Simulation summary

V3W2Ru (No. 123); r²SCAN; partial DOS of V 3d states at EF per eV and V atom 0.53; partial DOS of W 5d states at EF per eV and W atom 0.40; partial DOS of Ru 4d states at EF per eV and Ru atom 0.34